First-principles data

Sn2Pt2S7Te [Cm], +3.6% shear strain between [001] and [010] by HSEsol => calculated bandgap energy 1.06 eV
orthorhombic cesium bismuth fluoride CsBi2F7 [Cmmm] by optB88-vdW => Voigt–Reuss–Hill shear modulus 18.54 GPa, Young's modulus (Voigt–Reuss–Hill average) 49.68 GPa, Hill-averaged Poisson ratio 0.340, polycrystalline P-wave velocity 3.687 km s⁻¹, isotropic aggregate VS 1.816 km s⁻¹
tetragonal scandium bismuth selenide ScBiSe [P4/nmm] by r2SCAN => DOS within ~0.4 eV of EF 0.483 states/eV per atom, maximum zone-centre phonon frequency ω_max of the modelled cell 227.6 1/cm
tetragonal ordered W0.75Mo0.25 [P4/nmm] by LDA (remark: doubtful) => DOS within ~0.2 eV of EF 0.476 states/eV per atom
pyrite-type GeO2 by HSE06 => calculated bandgap energy 3.09 eV; vs observed: GeO2 (rutile, P42/mnm): band gap 4.68 eV
rhombohedral BaSrCuGa intermetallic [R3m] by HSE06 => DOS within ~0.2 eV of EF 0.654 states/eV per atom, average Fermi velocity 2.972 10⁵ m/s
orthorhombic MoPt2 intermetallic [Immm] by r2SCAN+SOC => DOS within ~0.2 eV of EF 0.606 states/eV per atom, average Fermi velocity 5.080 10⁵ m/s
B6P5N [P-62m] by r2SCAN (remark: doubtful) => mean electronic dielectric constant ε∞ 11.15, long-wavelength refractive index n∞ averaged over polarisation directions 3.340